First-principles data

When ScGa3Al4N8 (space group P3m1) is calculated with r²SCAN (remark: without LO-TO splitting), the maximum zone-center phonon frequency (no LO-TO splitting) is 838 cm-1.